{"formula": "bismuth antimonate (BiSbO4)", "sg": "#88", "xc": "SG4", "mh* (harmonic average over directions) [m_e]": 1.547}
{"formula": "Cd4Mg2Se5Te", "sg": "#8", "xc": "r2SCAN meta-GGA", "mh* (harmonic average over directions) [m_e]": 0.416, "maximum zone-centre vibrational frequency of the computational cell [cm⁻¹]": 291.8}
{"formula": "BeCdZn2Se4", "sg": "Cm", "xc": "DFT-LDA", "mh* (harmonic average over directions) [m_e]": 0.257}
{"formula": "HgZn4S5", "sg": "#82", "xc": "r2SCAN+SOC", "mh* (harmonic average over directions) [m_e]": 0.366}
{"formula": "CdHg2ZnTeS3", "sg": "#8", "xc": "HSE06 hybrid DFT", "mh* (harmonic average over directions) [m_e]": 0.216, "enthalpy of mixing ΔH_mix from the Cm end members CdHg2ZnTe4 and CdHg2ZnS4 [meV atom⁻¹]": 59.17}
{"formula": "LiBaSeH", "sg": "#129", "xc": "r2SCAN+D4", "mh* (harmonic average over directions) [m_e]": 0.539}
{"formula": "KNa2BiBr6", "sg": "#146", "xc": "r2SCAN meta-GGA", "mh* (harmonic average over directions) [m_e]": 3.085}
{"formula": "CdSnTeO6", "sg": "#149", "xc": "DFT (PBEsol)", "remark": "doubtful", "mh* (harmonic average over directions) [m_e]": 4.125}
{"formula": "K2H2SSe", "sg": "#6", "xc": "WC", "mh* (harmonic average over directions) [m_e]": 0.909}
{"formula": "AlAsSiSe", "sg": "#156", "xc": "r2SCAN+D3(BJ)", "mh* (harmonic average over directions) [m_e]": 0.385}
{"formula": "dicalcium pyrophosphate (Ca2P2O7)", "sg": "#12", "xc": "BEEF-vdW", "mh* (harmonic average over directions) [m_e]": 2.759, "Hill-averaged shear modulus GH [GPa]": 43.92, "isotropic Young's modulus in the Voigt–Reuss–Hill (VRH) scheme [GPa]": 112.5, "Hill-averaged Poisson ratio": 0.281, "isotropic aggregate VP [km s⁻¹]": 7.143}
{"formula": "NaICl2", "sg": "P63/mmc", "xc": "r2SCAN+D3(BJ)", "mh* (harmonic average over directions) [m_e]": 1.138}
{"formula": "Li2SnI4", "sg": "C2/m", "xc": "r2SCAN meta-GGA", "mh* (harmonic average over directions) [m_e]": 0.748}
{"formula": "Sc2GaAl3P6", "sg": "#157", "xc": "r2SCAN-L", "mh* (harmonic average over directions) [m_e]": 3.633}
{"formula": "CdSnGe2O6", "sg": "#146", "xc": "DFT-LDA", "mh* (harmonic average over directions) [m_e]": 1.113}
{"formula": "CaGeAs2", "sg": "#122", "xc": "r2SCAN meta-GGA", "mh* (harmonic average over directions) [m_e]": 0.279}